GGA-PBEsol predicts that lattice diffusion of N in Ir (remark: the same calculation in r2SCAN missed its lab check) has an E(substitutional N) − E(most stable N state there) of 0.96 eV and a relative energy of interstitial N, referenced to the most stable N state there of 0.00 eV.
GGA-PBEsol predicts that N diffusion along the coincidence interface of Ru(0001) with Ta-terminated WC-type TaN(0001) (matched at 16:13 surface cells, rotated by 13.9°, TaN strained by 2.2% and 2.2%) (remark: the same calculation in r2SCAN missed its lab check; an idealized interface) has an E(substitutional N) − E(most stable N state there) of 2.41 eV and a relative energy of interstitial N, referenced to the most stable N state there of 0.00 eV.
RPBE predicts that N diffusion along the (20-21)[1-210] symmetric tilt grain boundary in hcp Ru (remark: the same calculation in r2SCAN missed its lab check) has an E(substitutional N) − E(most stable N state there) of 1.43 eV and a relative energy of interstitial N, referenced to the most stable N state there of 0.00 eV.